Computed values

Calculations on lateral Sn diffusion within the coincidence-lattice interface of Ir(111) on Ti-terminated TiN(111) (domain-matched at 16:13 surface unit cells, 13.9° twist, TiN carrying strains of 0.8% and 0.8%) with PBEsol (remark: the same calculation in r2SCAN missed its lab check; an idealized interface; metastable, as the host can rebuild around the defect) yield an energy difference between the substitutional Sn–vacancy pair on Ir sites and the most stable state of Sn there of 1.03 eV.

Calculations on an H interstitial near where Al2O3 meets the (0001) face of Al0.25Ga0.75N (2.4 Å into the Al0.25Ga0.75N from interface 2, the N face, (000-1), of Al0.25Ga0.75N against Al2O3, bonded to 1 N at charge +1, bonded to 2 Al + 1 Ga at charge -1) with TASK (remark: one site in one model; the same calculation in HSE06 missed its lab check) yield an effective correlation energy U_eff at charge state 0 of -2.88 eV.

Calculations on an O atom (bonded to 3 In and 1 Ga at 1.86 to 2.34 Å) in amorphous In-Ga-O with In:Ga = 1:2 (quenched, defect-free, sample ID 7) with r²SCAN with semicore states (remark: such values missed their lab check; a learned potential made the glass) yield an electric quadrupole coupling constant C_Q of the O-17 nucleus of -2.43 MHz.

With r²SCAN+rVV10//rev-vdW-DF2, we obtain for the reaction HCOOH* → HCO* + OH* on Ru(10-15) precovered with 5.9 C2H5 per nm² (1.35 nm² cell) (remark: the same calculation in rev-vdW-DF2 missed its lab check on clean surfaces' barriers; the layer has a lower arrangement that the search missed; the barrier may be too high, as the path starts above the reactants' lowest state; the layer rearranges into a higher form than its reference, and a lower one may exist; the search may have missed a lower arrangement of the layer) a change in apparent activation energy relative to the clean surface, both measured from the gas phase of 1.11 eV.

Calculations on a surface N atom (bonded to 4 Ta, and to Al of the adsorbate; 0.2 Å above the adsorbate-free surface's top heavy atom) beside intact adsorbed AlMe2Cl on clean (100) facet of the cubic polymorph of TaN (distorted structure) (θ = 0.65 nm⁻²) with r²SCAN on r²SCAN+rVV10 geometries (remark: the thin slab distorts; the surface is metastable, as it has a lower form) yield a N Bader charge (ground state) of -1.85 e and a final-state Bader charge of N, including the core-hole charge of -1.53 e.

With r²SCAN, we obtain for a Zn atom (bonded to 4 O; 3.05 Å from the defect) at interstitial H (charge -1; as H on metal; nearest metals Zn at 1.7 Å, Zn at 1.9 Å, In at 2.3 Å, Ga at 2.4 Å and Zn at 3.1 Å) in amorphous multicomponent oxide with In, Ga and Zn cations in a mole ratio of 5:1:3 (remark: such values missed their lab check; a learned potential made the glass; usually not the lowest form at this charge) a zinc-67 quadrupolar coupling C_Q of -20.6 MHz and an asymmetry ηQ of the quadrupole coupling tensor of 0.47.

Calculations on an N atom (in C4H10N; bonded to 2 C, and to Ti of the surface) of the adsorbed product of the step Ta(NtBu)(NEt2)3 → Ta(NtBu)(NEt2)2* + NEt2* on bare TiN(100) (coverage 0.86 per nm²) with r²SCAN on r²SCAN+rVV10 geometries (remark: the product may have lower forms; the hole is probably overscreened in this small cell) yield a final-state Bader charge of N, including the core-hole charge of -1.18 e and a Bader electrons gained by the adsorbate upon core-hole creation (overestimates the charge transfer) of 0.60.

With transition-state theory on PBEsol with r²SCAN+rVV10's prefactor, we obtain for a single Ti adatom at a type-A step edge (square microfacet) of Mg(0001) (remark: the same calculation in r2SCAN+rVV10 missed its lab check on barriers; the adatom is metastable, as it's lower once it enters or rearranges the surface; only a scale, as the barrier is under 3 kT) a k_terrace per path for hopping (T = 25 °C) of 5.9e+11 s⁻¹, a k_terrace per path for hopping (T = 100 °C) of 7.5e+11 s⁻¹, a k_terrace per path for hopping (T = 250 °C) of 9.8e+11 s⁻¹ and a k_terrace per path for hopping (T = 400 °C) of 1.1e+12 s⁻¹.

With r²SCAN, we obtain for C on Al's site in alpha-Al2O3 in R-3c (net spin 1 μB at charge +2 and 0 μB at charge +1) (remark: from an extrapolated curve; such values missed their lab check) a lattice relaxation energy in charge state +2, starting from the relaxed structure of charge state +1 of 0.78 eV and a Huang–Rhys S of the final charge state +2 after a vertical transition at the geometry of charge state +1 of 12.

Calculations on Cr substituting for Ge (CrGe) in rutile GeO2 in P4_2/mnm (total magnetization (μB): 1 for q = +1, 2 for q = 0) with HSE06 yield a donor level (1+/0) above Ev of 0.21 eV and a donor level (1+/0) below Ec of 3.57 eV.

With r²SCAN, we obtain for the Br–vacancy complex in Pd in Fm-3m (vacancies in thermal equilibrium, Br2 partial pressure of 1 bar, neglecting compound formation) (remark: not checked against measurements; run without spin, though r2SCAN would give the crystal moments) a base-10 logarithm of the solid solubility of bromine at 100 °C in atoms per matrix atom of -19.4, a base-10 logarithm of the solid solubility of bromine at 400 °C in atoms per matrix atom of -12.2 and a base-10 logarithm of the solid solubility of bromine at 800 °C in atoms per matrix atom of -8.8.

Calculations on the band of the Al-O stretch of O bonded to Al, Ga and In (mixed with the Ga-O stretch of O bonded to Al, Ga and In; the higher in wavenumber of 2 such; one mode per cell) at the reacting site after the step O-H* + O-AlMe2* → (O)2AlMe* + CH4 (earlier: AlMe3 monomer binds at O-H and loses Me as CH4) on amorphous InGaZnO4 with a surface OH density of 6.9 nm⁻² (cell area 1.2 nm²) with PBEsol (remark: one small patch, and a learned potential made the glass; another conformer than in r2SCAN+rVV10; the product may have lower forms) yield a mean bond length ⟨r⟩ of the stretching bonds of 1.813 Å.

Calculations on an Al–Nb defect pair (AlSn–NbSn) in rutile SnO2 in P4_2/mnm (most stable geometry for each charge state) with HSE06 (remark: not checked against measurements) yield a change in defect formation energy at -1.5% volumetric strain under hydrostatic deformation, charge state 0 of -198 meV, a change in defect formation energy at +1.5% volumetric strain under hydrostatic deformation, charge state 0 of 186 meV, a change in defect formation energy at -2% biaxial strain in the (001) plane for charge state 0 of -241 meV, a change in defect formation energy at +2% biaxial strain in the (001) plane for charge state 0 of 177 meV, a ΔEf (q = 0) at -1% strain under uniaxial stress along [100] of -21 meV and a ΔEf (q = 0) at +1% strain under uniaxial stress along [100] of 22 meV.

With r²SCAN on r²SCAN+rVV10 geometries, we obtain for a Cl atom (in ClH2Si; bonded to Si, and to Cu of the surface) of reacted SiH2Cl2 (split into ClH2Si (on Cu and O) and Cl (on Cu)) on clean (111) surface of Cu2O (θ = 0.81 nm⁻²) (remark: another termination may be more stable; the surface is metastable, as it has a lower form; includes a rearrangement of the slab; other products may be lower) a Cl Bader charge (ground state) of -0.69 e, a final-state Bader charge of Cl, including the core-hole charge of -0.04 e and a Bader electrons gained by the adsorbate upon core-hole creation (overestimates the charge transfer) of 0.28.

With r²SCAN+rVV10, we obtain for a surface Hf atom (bonded to 6 O, and to N of the adsorbate; 1.3 Å below the adsorbate-free surface's top heavy atom; one of 2 alike) beside reacted benzotriazole (split into C6H4N3 (on Hf) and H (on O)) on bare m-HfO2(-111) surface (θ = 0.76 nm⁻²) (remark: other products may be lower) a shortest Hf–O bond length of 2.05 Å, a d_max(Hf–O) of 2.21 Å and an interatomic distance of the Hf-N bond (substrate to adsorbate) of 2.27 Å.

With ωB97M-V//ωB97X-D3(BJ), we obtain for the gas-phase ion-pair formation e⁻ + SbH2(OtBu) → SbH(OtBu)⁺ + H⁻ + e⁻ (remark: not checked against measurements) a thermodynamic threshold (T = 0 K) of 9.35 eV.

With DD-PBE0 on HSE06 geometries, we obtain for a Ge–Zr defect pair (GeAl–ZrAl) in AlN (charge +1, spin 1/2, about Cs symmetry, nucleus: Al with 4 N at 1.87 to 1.92 Å, 2.94 Å from the atom with the most spin, mean of 2 alike) (remark: this charge is never the stable one; the isotropic part lacks core polarization) an isotropic ²⁷Al HFCC of 7.48 MHz and a ²⁷Al anisotropic hyperfine constant b (A∥ = a + 2b) of -0.49 MHz.

Calculations on aqueous-phase [WO2(C2HO4)(C2O4)(H2O)]− (distorted octahedral, singlet, ligand bound by 3 carboxyl O, protonated at carboxyl O; ligand, in any protonation state: oxalate) with ωB97M-V/SMD//B3LYP-D4 with no outer waters yield a lowest W–O(carboxyl) Wiberg bond index of 0.37, a highest Wiberg bond index for coordination of the ligand's carboxyl oxygen to tungsten of 0.57, a minimum Wiberg index of the W=O bonds of 1.70, a largest Wiberg bond order between W and an oxo ligand of 1.74 and a WBI(W–OH₂) of 0.21.

Calculations on the loss of one H atom from adsorbed C2H6 to the Al/Ru-terminated RuAl(110) surface, leaving C2H5* and H* with harmonic transition-state theory on optB88-vdW//rev-vdW-DF2 (remark: the same calculation in rev-vdW-DF2 missed its lab check on barriers) yield a log10 of the forward rate constant in s⁻¹ at 200 °C of 6.2, a log10 of the forward rate constant in s⁻¹ at 300 °C of 7.4, a log10 of the forward rate constant in s⁻¹ at 400 °C of 8.2, a log10 of the reverse reaction rate per site in s⁻¹ at unit coverages and 300 °C of 7.7 and a common logarithm of the reaction probability per molecule striking the surface from the gas at 300 °C of -4.0.

With r²SCAN, we obtain for Te substituting for Sb at the Sb core of a 90° Shockley partial in GaSb in F-43m (Burgers vector 1/6⟨112⟩, line along ⟨110⟩, glide plane (111), core structure: glide set, with the double-period reconstruction, one defect per 17.3 Å of line) a nearest-neighbor distance of Te at the dislocation core, charge state -1 of 2.66 Å, a q_Löwdin(Te) at the dislocation core, defect charge q = -1 of 0.17 e, a lowest-energy site to core center distance (q = -1) of 3.7 Å and an excess Voronoi volume, in the undecorated dislocation core, of the lowest-energy site for defect charge -1 of -2.3 %.

Calculations on MoCp2Cl2 adsorbed on Mo(110) precovered with 24.0 B per nm² (surface cell area 1.75 nm²) with rev-vdW-DF2 (remark: the search may have missed a lower arrangement of the layer) yield a closest Cl(ads)–B(surf) contact of 1.90 Å, a largest Mo-C bond length inside the adsorbate of 2.40 Å, a longest C-C bond length in the adsorbate of 1.44 Å and a largest Mo-Cl bond length inside the adsorbate of 2.55 Å.

Calculations on one Cd atom on free-standing monolayer InSe with one Se vacancy in the upper face with HSE06+rVV10 on r²SCAN+rVV10 geometries (remark: the same calculation in r2SCAN+rVV10 missed its lab check) yield an ETS − E_free atom for penetration through the sheet of 0.95 eV and a relative energy of the pass-through transition state (zero: adatom on pristine sheet) of 1.16 eV.

With HSE06, we obtain for an Al–W defect pair (AlHf–WHf) in ordered Hf0.5Zr0.5O2 in Pc (polar orthorhombic phase, Hf and Zr in alternate (001) planes, charge -1, spin 1, about C1 symmetry, nucleus: O with 1 W at 2.09 Å, 2 Zr at 2.14 to 2.29 Å and 1 Hf at 2.25 Å, 2.09 Å from the atom with the most spin) (remark: the sign means little, as η is near 1) a ¹⁷O CQ of 1.53 MHz and an asymmetry of the EFG tensor of 0.93.

With HSE06, we obtain for an O atom (bonded to 3 Al at 1.76 to 1.89 Å; 2.3 Å from the defect's centre; 1.9 Å into the amorphous Al2O3 from the interface) at an O vacancy (charge 0; 0.1 Å into the amorphous Al2O3 from the interface) in a stack of amorphous HfO2 on amorphous Al2O3 (remark: one small model of the interface; a lower structure may be missing) a net charge on O from ground-state IAO population analysis of -0.92 e.

Calculations on the second transition state in the aqueous oxidation of the Si-Si bond of SiH3-SiH3 (a cluster model of silicon) by HO2⁻ (6 further explicit waters, etchant at 1 mol/L, multistep oxidation; at this point: Si-O forms, Si-Si breaks and O-O breaks) with B3LYP-D4/C-PCM yield an interatomic distance r(Si-Si) for the bond to the departing group of 2.466 Å, a magnitude of the imaginary vibrational frequency of 559 1/cm, a length of the forming Si–O bond of 2.561 Å and a forming bond–leaving group bond angle of 41 degrees.

Calculations on polar orthorhombic (Pca21) ZrO2 with Mg on 6.25% of the cation sites and compensating vacancies on 3.12% of the O sites ((001) film at 0% biaxial strain, one quasi-random Zr30Mg2O62 cell, uniform polarization reversal through the tetragonal structure) with r²SCAN (remark: not checked against measurements; the polar phase is strongly distorted; probably an upper bound) yield a ferroelectric switching barrier of 19.6 meV per formula unit.

With optB88-vdW on rev-vdW-DF2 geometries, we obtain for an ordered monolayer of the carboxylic acid C11H5F17O2 (R-COOH → RCOO* + H*, R = 1H,1H,2H,2H-perfluorodecyl, H* on a surface anion) on bare (100) surface of MgO (remark: this kind of calculation missed its lab check) a packing density with the lowest energy per molecule among 2.84, 3.25 and 3.79 of 3.79 molecules/nm².

With r²SCAN with semicore states, we obtain for an In atom (bonded to 6 O at 2.10 to 2.36 Å) in amorphous multicomponent oxide with In, Ga and Zn cations in a mole ratio of 10:1:1 (quenched, defect-free, sample ID 6) (remark: such values missed their lab check, which had only other elements; a learned potential made the glass) a C_Q(¹¹⁵In) of 187 MHz.

Calculations on Ge (Fd-3m) with Cd on 1.56% of the Ge sites (6.8×10²⁰ cm⁻³) (periodic array of neutral dopants, at the undoped r2SCAN lattice, no spin-orbit coupling, conduction band edge taken at L) with r²SCAN (remark: not checked against measurements) yield a height of the zone-center valley above the bottom of the conduction band in the pure host of -0.062 eV, a doping shift ΔEΓ − ΔEc of the CB valley at Γ relative to the band edge of 0.007 eV, an energy of the Δ valley (0.81 of the way from Γ to X) above the conduction band minimum in the undoped host of 0.346 eV and an energy shift upon doping of the conduction valley at 0.81 of the Γ–X distance, measured from the band edge of -0.002 eV.

With PBE0-D3(BJ) on r²SCAN+rVV10 geometries, we obtain for the reaction Si-O + CH3OH → Si-OCH3 + H-O of one molecule with one Si-O bond in amorphous SiOCN with 11 at.% H (Si40O40N18C10H14 model) (representative scissile bond of 1.62 Å, attacked Si center bearing 2 O and 2 N, departing O 2-fold coordinated by Si with a bond angle of 130°) (remark: barely checked against measurements; the glass is a bond-switching model; probably about 0.2 eV too low, to judge by coupled cluster on molecules) a transition-state energy relative to the gas-phase molecule and pristine glass of 2.51 eV and an activation barrier ΔE‡ referenced to the molecule's most stable precursor state at the bond of 2.69 eV.

With PBEsol, we obtain for rock salt GaN with Mg on 4.17% of the cation sites and Ge on 4.17% of the cation sites (stress-free, one quasi-random Ga44Mg2Ge2N48 cell) (remark: not checked against measurements) a unit-cell edge length a of 4.223 Å.

With transition-state theory on RPBE, we obtain for a single Ti adatom at a B step (with a triangular microfacet) of Co(0001) (remark: the same calculation in r2SCAN+rVV10 missed its lab check on barriers; the search for paths was incomplete; the prefactor is assumed, and may be tenfold off) a push-out rate per path for descending the step at 25 °C of 1.4e+06 s⁻¹, a push-out rate per path for descending the step at 100 °C of 2.6e+07 s⁻¹, a push-out rate per path for descending the step at 250 °C of 7.1e+08 s⁻¹ and a push-out rate per path for descending the step at 400 °C of 4.5e+09 s⁻¹.